Y3Mg3Pt2Ag in P-62m by r2SCAN meta-GGA => Pt-site Vzz 21.0 ×10²¹ V/m², Pt-site field-gradient asymmetry parameter 0.00
YCrIrO6 in P-31c by r2SCAN+U => Ir-site Vzz 6.20 ×10²¹ V/m², Ir-site field-gradient asymmetry parameter 0.00, absolute value of the nuclear quadrupole coupling constant of iridium 122 MHz, highest Ir NQR frequency 61.2 MHz
Ca8Pt2Ga in C2/m by r2SCAN meta-GGA => Pt-site Vzz -6.39 ×10²¹ V/m², Pt-site field-gradient asymmetry parameter 0.31
PtRhTe3 in R-3m by r2SCAN+rVV10 => Pt-site Vzz 3.71 ×10²¹ V/m², Pt-site field-gradient asymmetry parameter 0.00
Ti2CoNiIr2Ga2 in P-4m2 by r2SCAN meta-GGA => Ni-site Vzz 0.04 ×10²¹ V/m²
Y4IrIn3 in P4/mmm by r2SCAN meta-GGA => Ir-site Vzz 7.50 ×10²¹ V/m², Ir-site field-gradient asymmetry parameter 0.00, absolute value of the nuclear quadrupole coupling constant of iridium 148 MHz, highest Ir NQR frequency 74.0 MHz
SrLa2Pt2 in P4/mbm by r2SCAN meta-GGA => Pt-site Vzz -8.64 ×10²¹ V/m², Pt-site field-gradient asymmetry parameter 0.89
La2PtAu3 in Pmm2 by r2SCAN meta-GGA => Pt-site Vzz -30.2 ×10²¹ V/m², Pt-site field-gradient asymmetry parameter 0.95
GdAuSnTe3 in Cmcm by r2SCAN+rVV10 => Au-site Vzz 4.47 ×10²¹ V/m², Au-site field-gradient asymmetry parameter 0.51
Pt4Cu3Ga in I4/mmm by r2SCAN meta-GGA => Pt-site Vzz -11.1 ×10²¹ V/m², Pt-site field-gradient asymmetry parameter 0.97
MgIrZn in Imma by r2SCAN meta-GGA => Ir-site Vzz -39.2 ×10²¹ V/m², Ir-site field-gradient asymmetry parameter 0.30
Rb3Au3As2 in R-3m by r2SCAN+rVV10 => Au-site Vzz -47.9 ×10²¹ V/m², Au-site field-gradient asymmetry parameter 0.15, absolute value of the nuclear quadrupole coupling constant of gold 634 MHz, highest Au NQR frequency 318 MHz, As-site Vzz -0.28 ×10²¹ V/m²